[LAK] SnPbSi4Ge6 in Pm: calculated bandgap = 0.46 eV
[HSE06@PBE] rutile HfO₂ in P4₂/mnm: calculated bandgap = 5.82 eV [measured: HfO2 (phase not stated): band gap 6.0 eV (gate oxide)]
[PBE0@PBE] LiAsO₂ in R3̄m: calculated bandgap = 2.73 eV
[PBEsol] MgZn4O5 in I-4, +2% biaxial strain in the (001) plane, other dimensions held: calculated bandgap = 1.01 eV [measured: Zn0.8Mg0.2O (alloy, wurtzite, P63mc): optical gap 3.75 eV (film, 300 K, nominal composition, Mg fraction 0.1725 by EDX, Tauc plot of absorption)]